{"formula": "Hf₅Al₂N₃", "sg": "R3̄m, no. 166", "case": "+1% uniaxial strain along [11-20]", "xc": "PET-MAD-S 1.6 (machine-learned potential)", "energy relative to the unstrained cell [meV/atom]": 1.164, "uniaxial stress, positive in tension [GPa]": 2.547}
{"formula": "orthorhombic iron disilicide", "case": "-1% biaxial strain in the (010) plane", "xc": "CHGNet 0.3.0+D3(BJ) (machine-learned potential)", "energy relative to the unstrained cell [meV/atom]": 1.548, "mean in-plane stress, positive in tension [GPa]": -1.928}
{"formula": "Mg₂ZnAs₂", "sg": "Ibam, no. 72", "case": "-3% uniaxial strain along [001]", "xc": "PET-OMAD-S (machine-learned potential)", "energy relative to the unstrained cell [meV/atom]": 3.785, "uniaxial stress, positive in tension [GPa]": -2.113}
{"formula": "VW4Ge3", "sg": "I4/mcm", "case": "+1.5% biaxial strain in the (001) plane, other dimensions held", "xc": "DFT-PBEsol", "energy relative to the unstrained cell [meV/atom]": 11.65, "mean in-plane stress, positive in tension [GPa]": 8.333}
{"formula": "Fe₉Al₈In₄", "sg": "P1, no. 1", "case": "+2.25% biaxial strain in the (100) plane, other dimensions held", "xc": "SevenNet-l3i5 (machine-learned potential)", "energy relative to the unstrained cell [meV/atom]": 11.45, "mean in-plane stress, positive in tension [GPa]": 5.070}
{"formula": "stannite CCdTS", "case": "-1% uniaxial strain along [110]", "xc": "SOGGA", "energy relative to the unstrained cell [meV/atom]": 0.514, "uniaxial stress, positive in tension [GPa]": -0.756}
{"formula": "Ba₂IrAu", "sg": "R3m, no. 160", "case": "-2.4% biaxial strain in the (0001) plane", "xc": "SevenNet-l3i5 (machine-learned potential)", "energy relative to the unstrained cell [meV/atom]": 18.97, "mean in-plane stress, positive in tension [GPa]": -3.525}
{"formula": "KNaSrCaI₆", "sg": "R3, no. 146", "case": "-1% uniaxial strain along [11-20]", "xc": "SevenNet-l3i5 (machine-learned potential)", "energy relative to the unstrained cell [meV/atom]": 0.144, "uniaxial stress, positive in tension [GPa]": -0.103}
{"formula": "Fe₃Sn", "sg": "P6₃/mmc, no. 194", "case": "+1% uniaxial strain along [1-100]", "xc": "PET-OMat-S (machine-learned potential)", "energy relative to the unstrained cell [meV/atom]": 0.677, "uniaxial stress, positive in tension [GPa]": 1.601}
{"formula": "ordered Nb₃In₀.₂₅Al₀.₇₅", "sg": "Pmmm, no. 47", "case": "+1.5% uniaxial strain along [010]", "xc": "DFT-PBEsol", "energy relative to the unstrained cell [meV/atom]": 1.816, "uniaxial stress, positive in tension [GPa]": 2.998}
{"formula": "MnPd11", "sg": "Immm", "case": "-1.6% biaxial strain in the (001) plane", "xc": "PET-OMat-S (machine-learned potential)", "remark": "not the ground state", "energy relative to the unstrained cell [meV/atom]": 3.073, "mean in-plane stress, positive in tension [GPa]": -2.139}
{"formula": "Cu6Hf2TaAs6", "sg": "P-31m", "case": "-1.5% biaxial strain in the (11-20) plane", "xc": "PET-OMAD-S (machine-learned potential)", "energy relative to the unstrained cell [meV/atom]": 3.552, "mean in-plane stress, positive in tension [GPa]": -2.401}
{"formula": "CsCl-type RhIn", "sg": "Pm-3m", "case": "-0.5% biaxial strain in the (110) plane", "xc": "SevenNet-0 (machine-learned potential)", "energy relative to the unstrained cell [meV/atom]": 0.574, "mean in-plane stress, positive in tension [GPa]": -1.093}
{"formula": "ZrAu₃", "sg": "Pmmn, no. 59", "case": "+1.5% biaxial strain in the (010) plane", "xc": "EAM (force field)", "remark": "doubtful: it relaxed to a cell whose proportions differ from the given one's by over 8%", "energy relative to the unstrained cell [meV/atom]": 3.641, "mean in-plane stress, positive in tension [GPa]": 2.082}
{"formula": "Ti₂AlC MAX phase", "sg": "P6₃/mmc, no. 194", "case": "-3% uniaxial strain along [1-100]", "xc": "SevenNet-0 (machine-learned potential)", "energy relative to the unstrained cell [meV/atom]": 6.896, "uniaxial stress, positive in tension [GPa]": -5.160}
{"formula": "Ag₃Pd₃InSb", "sg": "Imm2, no. 44", "case": "+2.4% biaxial strain in the (010) plane", "xc": "PET-OMat-S (machine-learned potential)", "energy relative to the unstrained cell [meV/atom]": 8.697, "mean in-plane stress, positive in tension [GPa]": 3.051}
{"formula": "ordered Ta₀.₆₂₅Nb₀.₃₇₅", "sg": "P4/mmm, no. 123", "case": "-0.75% biaxial strain in the (001) plane", "xc": "DFT (r2SCAN)", "remark": "doubtful", "energy relative to the unstrained cell [meV/atom]": 1.921}
{"formula": "CaPb2Te3", "sg": "Immm", "case": "+0.5% uniaxial strain along [010]", "xc": "PET-OMat-S (machine-learned potential)", "energy relative to the unstrained cell [meV/atom]": 0.248, "uniaxial stress, positive in tension [GPa]": 0.450}
{"formula": "La₂Ni₄ZnGa₃", "sg": "P4̄m2, no. 115", "case": "+2.4% uniaxial strain along [110], other dimensions held", "xc": "DFT (r2SCAN)", "remark": "doubtful", "energy relative to the unstrained cell [meV/atom]": 2.856}
{"formula": "B2 cobalt monosilicide", "case": "-4.5% biaxial strain in the (001) plane, other dimensions held", "xc": "MACE-MPA-0 (machine-learned potential)", "energy relative to the unstrained cell [meV/atom]": 80.95, "mean in-plane stress, positive in tension [GPa]": -30.37}
{"formula": "Na₃AuTe₂", "sg": "I4₁32, no. 214", "case": "+3.6% uniaxial strain along [111]", "xc": "DFT (r2SCAN)", "energy relative to the unstrained cell [meV/atom]": 2.592, "uniaxial stress, positive in tension [GPa]": 0.850}
{"formula": "wadsleyite-type zinc silicate", "case": "+3% biaxial strain in the (001) plane, other dimensions held", "xc": "PET-OMAD-S (machine-learned potential)", "energy relative to the unstrained cell [meV/atom]": 21.47, "mean in-plane stress, positive in tension [GPa]": 10.58}
{"formula": "Sr₂Fe₂O₅", "sg": "Pbcm, no. 57", "case": "+0.8% uniaxial strain along [010]", "xc": "rigid-ion Morse (force field)", "remark": "doubtful: it relaxed to a cell whose proportions differ from the given one's by over 8%", "energy relative to the unstrained cell [meV/atom]": 0.260, "uniaxial stress, positive in tension [GPa]": 0.814}
{"formula": "Zr₂MoGe₂", "sg": "P4/mbm, no. 127", "case": "+2% biaxial strain in the (100) plane", "xc": "DFT-PBEsol", "energy relative to the unstrained cell [meV/atom]": 9.370, "mean in-plane stress, positive in tension [GPa]": 4.408}
{"formula": "HfPd", "sg": "P4/nmm", "case": "-1.5% biaxial strain in the (110) plane", "xc": "PET-OMat-S (machine-learned potential)", "energy relative to the unstrained cell [meV/atom]": 6.653, "mean in-plane stress, positive in tension [GPa]": -3.976}
{"formula": "TiSe (titanium monoselenide)", "sg": "Pnma, no. 62", "case": "-3.6% biaxial strain in the (001) plane, other dimensions held", "xc": "SevenNet-0 (machine-learned potential)", "energy relative to the unstrained cell [meV/atom]": 32.71, "mean in-plane stress, positive in tension [GPa]": -9.160}
{"formula": "Mg₂SnSe₄", "sg": "Fd3̄m, no. 227", "case": "+0.8% biaxial strain in the (001) plane", "xc": "PET-OMAD-S+D3(BJ) (machine-learned potential)", "energy relative to the unstrained cell [meV/atom]": 0.669, "mean in-plane stress, positive in tension [GPa]": 0.392}
{"formula": "NpPd₂Si₂", "sg": "I4/mmm, no. 139", "case": "+3.6% biaxial strain in the (110) plane", "xc": "CHGNet 0.3.0 (machine-learned potential)", "remark": "not the ground state", "energy relative to the unstrained cell [meV/atom]": 18.89, "mean in-plane stress, positive in tension [GPa]": 5.383}
{"formula": "ZrIr₂Au", "sg": "P4/mmm, no. 123", "case": "+2% uniaxial strain along [001], other dimensions held", "xc": "PET-OMAD-S (machine-learned potential)", "energy relative to the unstrained cell [meV/atom]": 7.052, "uniaxial stress, positive in tension [GPa]": 7.047}
{"formula": "Mo₂Cr₃C₂", "sg": "C2/m, no. 12", "case": "-1.2% uniaxial strain along [100]", "xc": "DFT-PBEsol", "energy relative to the unstrained cell [meV/atom]": 1.631, "uniaxial stress, positive in tension [GPa]": -3.854}
{"formula": "In₅GaN₂As₄", "sg": "Cm, no. 8", "case": "-3% biaxial strain in the (010) plane, other dimensions held", "xc": "DFT (r2SCAN)", "energy relative to the unstrained cell [meV/atom]": 23.16, "mean in-plane stress, positive in tension [GPa]": -5.646}
{"formula": "In₄P₂BiSb", "sg": "Pmm2, no. 25", "case": "-1.5% uniaxial strain along [100]", "xc": "PBEsol+D3(BJ)", "energy relative to the unstrained cell [meV/atom]": 1.409, "uniaxial stress, positive in tension [GPa]": -1.002}